At the HSEsol level, Cu$_2$PbZrS$_4$ [Pm] shows a calculated direct band gap of 0.908 eV. At the r2SCAN level, BaLiAgGeSe$_4$ [I$\bar{4}$] (+3% strain along the [001] axis, no transverse cell relaxation) (remark: doubtful) shows a total (electronic + ionic) dielectric constant of 10.5. According to optB88-vdW, In2Ga2N3As [P3m1] (at 1 GPa) (remark: doubtful: the k-mesh, or the interpolation on it, may be too coarse) has a DOS within ~0.2 eV of E$_F$ of 0.192 states/eV per atom. At the PBEsol level, CaTiCd4Sb4 (calcium titanium cadmium antimonide) [P2/m, no. 10] (uniaxial strain ε = -1.2% along [010]) shows a longest Ca–X distance (X = first-shell neighbor) of 3.841 angstrom and a mean strain normal to the load axis of 0.522 %. At the PET-OMat-S (machine-learned potential) level, Pb$_3$SnTi$_2$O$_9$ [Pmm2] (under biaxial strain of +1.2% in the (010) plane) shows a strain energy per atom of 1.358 meV atom⁻¹ and an average in-plane stress (tensile positive) of 1.183 GPa. At the SevenNet-0 (machine-learned potential) level, PbB$_2$GeO$_6$ [R$\bar{3}$] (remark: without LO-TO splitting) shows a highest Γ-point phonon frequency of 1184 cm-1. According to PBEsol, LaRu$_2$As$_2$ [I4/mmm] has a DOS within ~0.2 eV of E$_F$ of 0.516 states/eV per atom. At the SevenNet-l3i5 (machine-learned potential) level, IrCoSi$_4$ [P4/mmm] (remark: doubtful: it relaxed to a cell whose proportions differ from the given one's by over 8%) shows a lowest ω$_{opt}$(Γ) (< 0 if imaginary) of 123.2 cm-1.